HSE06 predicts that the Ag-Li compound Ag9Li in #123 (cell parameters taken from Ag9Cu) has a calculated bandgap energy of 0.00 eV.